monoclinic ordered ZnTe₀.₅S₀.₅ (space group #8) | DFT-r2SCAN | C44: 36.0 GPa | C55: 31.2 GPa | C66: 23.1 GPa | C15: 2.9 GPa | C25: 8.2 GPa | C35: -12.8 GPa
orthorhombic Rh₅Sr₂B₄ (space group #69) | DFT-r2SCAN | C11: 329 GPa | C12: 84.4 GPa | C13: 87.0 GPa | C22: 240 GPa | C23: 108 GPa | C33: 341 GPa
trigonal Al₇Zn₂ (space group #162) | DFT-r2SCAN | ⟨V_Bader⟩(Zn): 16.8 Å3 | ⟨V_Bader⟩(Al): 15.4 Å3
alpha-ThSi2-type ytterbium disilicide | DFT-r2SCAN | hyperbolic bandwidth: 0.00 eV | average imaginary part of the interband relative permittivity (800–2500 nm): 43
monoclinic CuPd₅Ge (space group #15) | DFT-r2SCAN | ⟨V_Bader⟩(Pd): 16.1 Å3 | ⟨V_Bader⟩(Cu): 11.0 Å3 | ⟨V_Bader⟩(Ge): 12.0 Å3
trigonal Mg₂SrRb₃Cl₉ (space group #164) | r2SCAN+rVV10 | basal-plane hole effective mass: 2.1 m₀ | hole effective mass along the c axis: 2.6 m₀
Y4Ni2InGe4 (space group C2/m) | DFT-r2SCAN | small-sphere absorption in water over the 400–700 nm range: 14 μm²/μm³ | small-sphere absorption in water over the 700–1350 nm range: 4.9 μm²/μm³
ZrTi2Al (space group Amm2) | DFT-r2SCAN | formation energy: -0.25 eV atom⁻¹
cubic ZrGeF₆ (space group #225) | DFT-r2SCAN | computed band gap: 4.85 eV
monoclinic Cd₂PbBr₆ (space group #12) | r2SCAN+rVV10 shifted to the HSE06 gap | zero-frequency electronic refractive index: 2.07 | ε_∞: 4.29 | n at 589 nm: 2.15 | long-wavelength refractive-index anisotropy: 0.074 | refractive-index anisotropy at 589 nm: 0.084 | V_d: 20
triclinic cadmium diphosphate (Cd₂P₂O₇) (space group #2) | r2SCAN + spin-orbit coupling | spin-splitting energy ΔE (VB): 0.00 meV | valence-band spin-splitting strength α_v: 0.00 eV Å | CB spin splitting: 0.00 meV | CB spin-splitting coefficient α: 0.00 eV Å
tetragonal Mn₂NiN₂ (space group #139) | DFT-r2SCAN | density of states at the Fermi level: 0.23 per eV per atom
Ca2Cu3Si2 (space group C2/m) | DFT-r2SCAN | ⟨V_Bader⟩(Ca): 14.3 Å3 | ⟨V_Bader⟩(Cu): 17.8 Å3 | ⟨V_Bader⟩(Si): 20.9 Å3
Cu2AuF6 (space group C2/c) | r2SCAN shifted to the HSE06 gap | zero-frequency electronic refractive index: 1.79 | ε_∞: 3.20 | n at 589 nm: 1.91 | long-wavelength refractive-index anisotropy: 0.314 | refractive-index anisotropy at 589 nm: 0.434 | V_d: 6.0
NiCr2Te6 (space group P-31m) | r2SCAN + spin-orbit coupling | magnetocrystalline anisotropy constant: -1.14 MJ/m³ | anisotropy energy E_ani: -0.81 meV per magnetic atom
monoclinic ordered Ba₀.₅Sr₂.₅Bi₂ (space group #12) | r2SCAN+rVV10 | computed band gap in the presence of spin-orbit coupling: 0.00 eV